First-principles data

| formula | space group | functional | calculated band-gap energy [eV] |
|---|---|---|---|
| half-Heusler ScPtSb | F-43m | GW (G0W0@PBE) | 0.73 |